Calculated properties

r2SCAN run on Hf6C3ON2 (C2/m) finished: calculated E_gap with SO coupling = 0.00 eV
r2SCAN+rVV10 run on monoclinic C5H4N2O5Pb (P21/c, no. 14) finished: effective hole mass for density of states calculations = 6.2 m_e, effective DOS Nv (T = 300 K) = 3.8e+20 per cm³, energy separation between the two highest valence bands = 0.00 eV
r2SCAN run on monoclinic Hf4ZrMo (C2/m, no. 12) finished: bare Drude plasma energy = 3.65 eV, lowest bare plasma energy over all polarisations = 3.00 eV, ħω of the lowest plasmon = 17.16 eV, solar absorptance αs (opaque) = 42 %, daylight transmittance of a 10 nm film = 27 %, spectral width of the hyperbolic regime = 0.00 eV
r2SCAN run on monoclinic K3MoO3(PO4) (C2/m, no. 12) finished: nearest-neighbour bond length d(P–O) = 1.52 Å, nearest-neighbour bond length d(Mo–O) = 1.75 Å, nearest-neighbour bond length d(K–O) = 2.61 Å
r2SCAN run on tetragonal IrPd2Zn5 (I4/mmm, no. 139) (remark: metallic, and in good metals electrons carry most of the heat) finished: Pugh's ductility index (B/G) = 2.72, longitudinal elastic wave velocity (vl) = 4.69 km/s, transverse sound velocity = 2.33 km/s, average speed of sound = 2.62 km/s, θD = 325 K, minimum lattice thermal conductivity = 0.90 W m-1 K-1
r2SCAN run on Sc2HfZr4Ti (P4/mmm) finished: enthalpy of formation = 0.09 eV per atom
r2SCAN+U+rVV10 run on monoclinic VO(OH)2 (C2/c, no. 15) finished: average Bader volume of V = 7.3 Å^3, average Bader volume of O = 13.3 Å^3, average Bader volume of H = 1.4 Å^3
r2SCAN run on orthorhombic CuMnSnSe4 (Imma, no. 74) finished: unsigned on-site spin magnetic moment (Mn, w/ SOC) = 4.00 μ_B, total spin moment (SOC included) = 3.95 μB per formula unit